DFT results

When a neutral silicon monovacancy (site 5 of 5) in CSi5 in P3m1, #156 (24-atom supercell) is calculated with GGA-PBEsol (remark: doubtful), the density of states within about 0.4 eV of the Fermi level is 0.237 states/eV per atom.
When Cl substituting for Se (next to 1 Cd and 3 Cu) in CdCuSe2 in R3m (12.5% Cl) is calculated with r²SCAN, the density of states within about 0.4 eV of the Fermi level is 0.501 states/eV per atom.
When InGaSb2 in C222, #21 is calculated with GGA-PBE, the density of states within about 0.4 eV of the Fermi level is 0.436 states/eV per atom.
When neutral antisite titanium on the hafnium sublattice (site 2 of 2) in Hf2TiCN2 in Imm2, #44 (30-atom supercell) is calculated with GGA-PBE, the density of states within about 0.4 eV of the Fermi level is 0.321 states/eV per atom.
We ran r²SCAN on a neutral gold monovacancy in MgBe4Au3 in R3, #146 (32-atom supercell) and found that its density of states within about 0.4 eV of the Fermi level is 0.210 states/eV per atom.
We ran WC on Mn in Fm-3m, #225 (remark: doubtful) and found that its density of states within about 0.4 eV of the Fermi level is 1.516 states/eV per atom.
We ran GGA-PBEsol on Mo6InAs in Pm-3, #200 and found that its density of states within about 0.4 eV of the Fermi level is 0.524 states/eV per atom.
When neutral antisite chlorine on the phosphorus sublattice in Zr2Ge2PCl in P4mm, #99 (24-atom supercell) is calculated with GGA-PBE (remark: doubtful), the density of states within about 0.4 eV of the Fermi level is 0.352 states/eV per atom.
When orthorhombic ZrRuP is calculated with rev-vdW-DF2, the density of states within about 0.4 eV of the Fermi level is 0.552 states/eV per atom.
When Sn2S2SeTe in P3m1, #156 is calculated with PBE+D3(BJ), the density of states within about 0.4 eV of the Fermi level is 0.259 states/eV per atom.
When O substituting for N (next to 4 Ga) in Ga2AlN2As in P3m1 (1 in 8) is calculated with PBE+D3(BJ), the density of states within about 0.4 eV of the Fermi level is 0.180 states/eV per atom.
We ran GFN1-xTB (tight binding) on Si6CGe5 in Cm, #8 and found that its density of states within about 0.4 eV of the Fermi level is 0.141 states/eV per atom.
When a neutral nitrogen monovacancy (next to 3 Hf and 3 Zr) in Hf3Zr2N5 in C2/m, #12 (30-atom supercell) is calculated with GGA-PBE, the density of states within about 0.4 eV of the Fermi level is 0.344 states/eV per atom.
When a neutral silicon monovacancy in C54 TiSi2 in Fddd, #70 (36-atom supercell) is calculated with r²SCAN, the density of states within about 0.4 eV of the Fermi level is 0.404 states/eV per atom.
We ran WC on nitrogen-site carbon (next to 4 Nb and 2 Ta) in TaNbN2 in Pmm2, #25 (doped with 25% carbon) and found that its density of states within about 0.4 eV of the Fermi level is 0.336 states/eV per atom.
When FeB4 in Pnnm, #58 is calculated with rSCAN (remark: doubtful), the density of states within about 0.4 eV of the Fermi level is 0.268 states/eV per atom.